First-principles data

Within r2SCAN ΔSCF on r2SCAN+rVV10 geometries, a surface Al atom (bonded to 3 O, and to Cl of the adsorbate; 0.3 Å above the adsorbate-free surface's top heavy atom) beside intact adsorbed MoOCl4 on pristine α-Al$_2$O$_3$(0001) (coverage 0.73 per nm²) (remark: its lab check passed, but had no case like this; partly dissociated, with a bond stretched by over 18%; its calibration, in a metal, may not carry over; a bond of the surface opens) is found to have a binding energy E$_b$ of the aluminum 2p3/2 level with respect to the vacuum level of the surface without adsorbates (calibrated to one measured line) of 78.75 eV.

Within LC-ωPBE-D3(BJ)/SMD//B3LYP-D4, the aqueous cleavage of the Si-O bond of Si(C3H7)(OH)2-OSiH3 (a cluster model of a low-k film or a silane's monolayer) by acid hydrolysis with H3O⁺ (3 further explicit waters, etchant at 1 mol/L, associative path) (remark: this method missed its lab check; in ωB97M-V/SMD it lies below a neighboring minimum, so is no barrier from that side; probably too high, as the hydronium must stay beside the bond) is found to have a G$_{rel}$ of the 1st TS (Si–O formation with 2-fold H transfer, 25 °C, separated reactants as reference) of 89.8 kJ mol⁻¹.

Within HSE06 on r2SCAN geometries, a Ga atom (bonded to 4 O; 3.00 Å from the defect) at an O vacancy holding one H (charge +1; as H on metal; the missing O was bonded to 1 In, 1 Ga and 2 Zn; nearest metals Zn at 1.7 Å, Zn at 1.8 Å, Ga at 2.1 Å, In at 3.0 Å and Zn at 3.2 Å) in a-InGaZnO$_4$ cooled at a rate of 3 × 10¹² K/s (remark: such values missed their lab check; a learned potential made the glass; includes a lasting rearrangement of the glass) is found to have a C_Q (e²qQ/h) of ⁷¹Ga of 16.3 MHz.

Within LAK + Boltzmann transport with a constant mean free path, NaSi$_6$ [#63] (r2SCAN structure, axes a < b < c) (remark: the same calculation in r2SCAN missed its lab check; so anisotropic that a polycrystal's value can lie far from the mean) is found to have an effective carrier density derived from the magnitude of the averaged Hall coefficient at 295 K of 1.03 ×10²² cm⁻³ and a Hall mobility μ$_H$ at 295 K per nanometer of mean free path of 2.62 cm² V⁻¹ s⁻¹.

An inhibitor layer of octylphosphonic acid (bound by OctPO3H2 + OH* → PC8H18O3* + H2O) on amorphous SiO2 with 4.1 OH per nm² (1.45 nm² cell) was studied in r2SCAN+rVV10 (remark: this method missed its lab check on layers' densities and losses; one patch of a glass that a learned potential made; the slab has a lower form), where its saturation coverage θ$_{sat}$ (filled until no sites remain or further molecules gain over 0.6 eV less than the first) equals 4.1 molecules per nm².

Within LDA on r2SCAN+rVV10 geometries, an unsupported 8-cation-layer (011) slab cleaved from ferroelectric o-HfO$_2$ (Pca21) (polar axis c, in-plane lattice relaxed, with areas as cut, bare, faces named by its polarization as cut) (remark: not checked against measurements; the film left that phase as it relaxed, and what it became depends on the search) is found to have a surface excess energy per unit area relative to the parent crystal, averaged over both sides of 1.216 J/m2, a total energy relative to the bulk m-phase (P21/c) of 401.0 meV per cation and a vacuum level step across the film (positive-polarization side minus negative-polarization side) of 0.00 eV.

the reaction CH3CH2CH2CH2* → CH3CH2CH2CH* + H* on Rh(211) was studied in optB88-vdW//rev-vdW-DF2 (remark: not checked against measurements), where its ΔE$_{rxn}$ (species adsorbed separately) equals -0.18 eV.

The reaction N-H* + SiMe3(NMe2) → N-SiMe3* + HNMe2 (SiMe3(NMe2) = (dimethylamino)trimethylsilane) on TiN(111), with a full layer of NH in the places of the next N (0.93 nm² cell, gas at 10 Pa) was studied in transition-state theory on r2SCAN+rVV10 (remark: not checked against measurements), where its k$_B$ T² d ln k$_{des}$/dT for the gaseous product at 250 °C equals 0.36 eV, its log10 of the attempt frequency for desorption of the volatile product in s⁻¹ at 250 °C equals 15.9 and its log10[k$_{des}$(product) (s⁻¹)] at 250 °C equals 12.4.

near-interface O vacancy in Al$_2$O$_3$/Al$_{0.25}$Ga$_{0.75}$N(0001) (0.8 Å into the amorphous Al2O3 from interface 1, the Ga face, (0001), of Al0.25Ga0.75N against Al2O3, at a site bonded to 2 Al + 1 Ga) was studied in DFT-HSE06 (remark: one site in one model; a metastable level; a nearby site is lower; a lower state of another sort isn't counted; a lower structure may be missing; this method missed its lab check), where its E$_T$,vert(+2→+1) − E$_V$(Al$_{0.25}$Ga$_{0.75}$N) equals 3.76 eV, its E$_{relax}$ after vertical transition (+2 → +1) equals 1.34 eV, its E$_T$,vert(+1→+2) − E$_V$(Al$_{0.25}$Ga$_{0.75}$N) equals 0.96 eV, its E$_{relax}$ after vertical transition (+1 → +2) equals 1.46 eV and its mass-weighted displacement ΔQ between charge states +2 and +1 equals 4.4 amu^½ Å.

Within PBEsol on HSE06 geometries, the point defect $\mathrm{Fe_{Ti}}$ in anatase titania (charge +2, spin 2, about Cs symmetry, nucleus: Fe with 6 O at 1.78 to 1.90 Å, part of the defect and with the most spin) (remark: a lower, rearranged state exists) is found to have a net unpaired spin inside the atomic Voronoi polyhedron of 2.212 electrons.

the aqueous half-reaction [Fe(OH)3(H2O)3] + H⁺ + e⁻ ⇌ [Fe(OH)2(H2O)3] + H2O was studied in PBE0-D3(BJ)/SMD//B3LYP-D4 with no outer waters (remark: the same calculation in ωB97M-V/SMD missed its lab check; the method's mean absolute error on like measurements is 0.38 V), where its standard potential E° vs. SHE equals 0.66 V.

An O atom (of a hydroxyl; neighbours Ga at 1.82 Å (which has 4 O), Ga at 1.97 Å (6 O); H at 0.979 Å; 0.98 Å from the defect) at interstitial H (charge +1; as a hydroxyl; nearest metals Ga at 2.3 Å, Ga at 2.4 Å, Ga at 2.5 Å, Ga at 2.5 Å and Ga at 3.1 Å) in non-crystalline Ga-Zn oxide of metal composition Ga:Zn = 5:1 was studied in r2SCAN ΔSCF (remark: a learned potential made the glass; without the cell's charged background, about 0.2 eV higher per unit of positive charge), where its ΔE$_B$(O 1s) with respect to the pristine-film O average equals 1.20 eV.

The etch step I(g) → I (on the site's own Ge), with the surface's Ge-I parted (the first reaction of I• near the Ge-Si back bond of (*Si)GeI3) on Si(111) with a full layer of H, one on each top Si atom (1.15 nm² cell) was studied in transition-state theory on rev-vdW-DF2//r2SCAN+rVV10 (remark: r2SCAN+rVV10 missed its lab check on barriers; a barrierless path may exist; another bond may react more easily; semilocal DFT tends to lower or remove radicals' barriers; without the halogen atom's spin-orbit coupling), where its log10 r (r in s⁻¹ per free site) from the gas phase at 1 Torr, 250 °C equals 4.0 and its log10 r (r in s⁻¹ per free site) from the gas phase at 1 Torr, 600 °C equals 4.1.

the gas-phase addition reaction Ir[MeC(NMe)2](CO) + HCl → IrH[MeC(NMe)2]Cl(CO) (Me-amd: N,N'-dimethylacetamidinate) was studied in ωB97X-D3(BJ), where its molar reaction entropy Δ$_r$S at T = 298 K and p = 1 bar equals -148.6 J/(mol K) and its vibrational zero-point term in Δ$_r$H equals 8.8 kJ mol⁻¹.

Within transition-state theory on r2SCAN+rVV10, the reaction N-H* + MoO2Br2 → N-MoOBr2(OH)* on a-Si$_3$N$_4$ slab terminated by NH$_2$ (4.3 nm⁻²) and NH (4.3 nm⁻²) (1.16 nm² cell, gas at 10 Pa) (remark: this method missed its lab check on sticking probabilities; a lower path may exist; its edge-sharing tetrahedra may be unusually reactive; one patch of a glass that a learned potential made; the slab has a lower form; with estimated vibrations) is found to have a base-10 logarithm of the Arrhenius A factor for reaction from the adsorbed precursor state in s⁻¹ at 250 °C of 12.5 and a log10 of the rate constant from the adsorbed state in s⁻¹ at 250 °C of 5.0.

the isolated neutral Cr–Br diatomic system (lowest electronic state found, relative to the separate atoms) was studied in scalar-relativistic PBE0 (remark: not checked against measurements), where its pair potential V(r) at r = 2 Å equals -2.345 eV.